crystal, case, method, remark, result
the reaction Ru(EtCp)2* + O* → Ru(EtCp)* + cyclo[C(CH2CH3)(O)CHCHCHCH]* on Ru(0001) precovered with 7.5 O per nm², 1.59 nm² cell, harmonic transition-state theory on r²SCAN+rVV10//rev-vdW-DF2, "the same calculation in rev-vdW-DF2 missed its lab check on clean surfaces' barriers; the path may rise further; only an estimate, as no saddle converged; may be too fast, as any rise to the separated fragments isn't counted", base-10 logarithm of the per-site forward rate constant in s⁻¹ at 200 °C and unit coverages -1.7; base-10 logarithm of the per-site forward rate constant in s⁻¹ at 300 °C and unit coverages 0.8; base-10 logarithm of the per-site forward rate constant in s⁻¹ at 400 °C and unit coverages 2.6
4H-silicon carbide, "Ga_Si–C_i, 4H polytype, charge 0, spin 1/2, on the quasi-cubic site of Si, about Cs symmetry, nucleus: C with 3 Si at 1.85 to 1.86 Å and 1 Ga at 1.96 Å, 2.86 Å from the atom with the most spin, mean of 2 alike", DD-PBE0 on HSE06 geometries, -, A_iso(¹³C) 8.27 MHz; b(¹³C) (where A∥ = a + 2b) 1.16 MHz; Voronoi spin population of the atom 0.009 electrons